With DFT-r2SCAN, we obtain for KLi2Eu2H6 in I4/mmm a ρ of 3.98 g/cc, an energy above the convex hull of competing phases of 88 meV/atom, a cohesion energy of 2.50 eV/atom and a density of states at the Fermi energy of 0.31 per eV per atom.

With DFT-r2SCAN, we obtain for TlAgF6 in P42/m a ρ of 7.14 g/cc and a cohesion energy of 2.79 eV/atom.

With DFT-r2SCAN, we obtain for NbFeAs in Pnma a ρ of 8.44 g/cc, an energy above the convex hull of competing phases of 135 meV/atom, a cohesion energy of 5.05 eV/atom and a density of states at the Fermi energy of 0.56 per eV per atom.

Calculations on Co2F7 in P21 with DFT-r2SCAN yield a ρ of 3.92 g/cc, an energy above the convex hull of competing phases of 14 meV/atom and a cohesion energy of 3.69 eV/atom.

With r²SCAN+rVV10, we obtain for Tl2Se3 in Cmc21 (spin-unpolarized) a ρ of 7.40 g/cc and a cohesion energy of 2.83 eV/atom.

With DFT-PBE, we obtain for Ca2HgSn in Fm-3m a ρ of 5.81 g/cc, an energy above the convex hull of competing phases of -60 meV/atom and a cohesion energy of 2.46 eV/atom.

With DFT-PBE, we obtain for Ni4Rh3Pt in P-4m2 a ρ of 12.01 g/cc, an energy above the convex hull of competing phases of 33 meV/atom, a cohesion energy of 5.22 eV/atom and a density of states at the Fermi energy of 1.77 per eV per atom.

With DFT-PBEsol, we obtain for Ag3Au5S4 in P2/m a ρ of 9.50 g/cc.

With DFT-r2SCAN, we obtain for NbTcB in Pmma a ρ of 9.00 g/cc, an energy above the convex hull of competing phases of -4 meV/atom, a cohesion energy of 6.93 eV/atom and a density of states at the Fermi energy of 0.39 per eV per atom.

Calculations on Na2TaWO6 in I4/mmm with DFT-r2SCAN yield a ρ of 7.04 g/cc, an energy above the convex hull of competing phases of 27 meV/atom, a cohesion energy of 6.08 eV/atom and a density of states at the Fermi energy of 0.16 per eV per atom.

Calculations on Mg4Mn2GeO8 in I4/mmm with DFT-r2SCAN yield a ρ of 4.35 g/cc and a cohesion energy of 5.11 eV/atom.

With r²SCAN+U+rVV10, we obtain for RbMnCl4 in P21/c a ρ of 2.94 g/cc and an energy above the convex hull of competing phases of 54 meV/atom.

Calculations on GdAgF4 in I41/amd with DFT-r2SCAN yield a ρ of 6.46 g/cc, an energy above the convex hull of competing phases of 48 meV/atom and a cohesion energy of 5.02 eV/atom.

With r²SCAN+U+rVV10, we obtain for CsFe2Cl7 in I4/mmm a ρ of 3.42 g/cc.

Calculations on Mn2O(PO4) in C2/c with r²SCAN+rVV10 yield a ρ of 4.05 g/cc and a cohesion energy of 5.38 eV/atom.

With DFT-PBE, we obtain for Na2H(OH) in Pnma a ρ of 1.54 g/cc, an energy above the convex hull of competing phases of 20 meV/atom and a cohesion energy of 2.81 eV/atom.

In experiments on MgS (Fm-3m), the density is 2.68 g/cm³ (pycnometry) and the cohesive energy is 739 kJ/mol (heats of formation). With DFT-r2SCAN, we obtain for B4 MgS a ρ of 2.06 g/cc, an energy above the convex hull of competing phases of 22 meV/atom and a cohesion energy of 3.99 eV/atom.

Calculations on BeGaAsTe in P1 with DFT-r2SCAN yield a ρ of 5.15 g/cc, an energy above the convex hull of competing phases of 21 meV/atom and a cohesion energy of 3.38 eV/atom.

Calculations on Ta2Re3Si4 in P21/c with DFT-r2SCAN yield a ρ of 13.17 g/cc, an energy above the convex hull of competing phases of 221 meV/atom, a cohesion energy of 6.64 eV/atom and a density of states at the Fermi energy of 0.42 per eV per atom.

With DFT-r2SCAN, we obtain for GdAuAl3 in I4mm a ρ of 7.36 g/cc, an energy above the convex hull of competing phases of -39 meV/atom, a cohesion energy of 4.29 eV/atom and a density of states at the Fermi energy of 0.23 per eV per atom.

Calculations on Sr4MnO5 in Pmmm with DFT-r2SCAN yield a ρ of 5.14 g/cc, an energy above the convex hull of competing phases of 17 meV/atom, a cohesion energy of 5.23 eV/atom and a density of states at the Fermi energy of 0.08 per eV per atom.

Calculations on Cu3NbS4 in I222 with r²SCAN+rVV10 yield a ρ of 4.52 g/cc, an energy above the convex hull of competing phases of 69 meV/atom and a cohesion energy of 4.56 eV/atom.

As measured, LiInSe2 (orthorhombic, Pna21) has a density of 4.47 g/cm³. With DFT-r2SCAN, we obtain for chalcopyrite LiInSe2 a ρ of 4.41 g/cc and a cohesion energy of 3.31 eV/atom.

Calculations on Ba4CuRuO8 in C2/m with DFT-r2SCAN yield a ρ of 6.49 g/cc, a cohesion energy of 5.13 eV/atom and a density of states at the Fermi energy of 0.20 per eV per atom.